Calculated properties

formula, system, functional, remark, result
a-Al2O3/a-InGaZn4O7 stack, O atom (bonded to 3 Al at 1.92 to 2.09 Å and 1 In at 2.04 Å; bonded to the added In; 1.9 Å into the amorphous Al2O3 from the interface) at In on Al's site (charge 0; 2.1 Å into the amorphous Al2O3 from the interface) in a stack, r2SCAN ΔSCF on HSE06 geometries, atoms' shifts narrowly missed their lab check; one small model of the interface, O 1s XPS peak shift toward higher binding energy from the average position inside the amorphous Al2O3 before the defect is introduced -0.57 eV
amorphous SiO2 on an amorphous InGaZnO4 substrate (structural model 2), O atom (bonded to 1 H at 0.97 Å and 1 Si at 1.58 Å with an angle of 128°; bonded to the added H; 4.2 Å into the amorphous SiO2 from the interface) at an O vacancy with added H (charge +3; 4.6 Å into the amorphous SiO2 from the interface) in a stack, PBEsol ΔSCF on HSE06 geometries, atoms' shifts narrowly missed their lab check; one small model of the interface; includes a wider rearrangement of the stack; atoms move off their sites; the passivant doesn't stay bonded at the defect, change in the same atom's O 1s binding energy on introducing the defect 1.65 eV; initial-state contribution to the O 1s core-level shift relative to the same atom without the defect 1.41 eV; final-state contribution to the O 1s core-level shift relative to the same atom without the defect 0.24 eV